Calculated properties

SiO2 in P6_222 (under biaxial strain of +1.2% in the (0001) plane) was studied in Tersoff (force field), where its ΔE vs. the undeformed cell equals 1.335 meV per atom and its mean in-plane normal stress in the tension-positive convention equals 1.253 GPa.